DFT results

orthorhombic NiSi in Pnma, no. 62, (001)-oriented surface, d_slab = 5.5 Å; DFT (LDA); average DOS within approximately ±0.2 eV of the Fermi level 0.624 states/eV per atom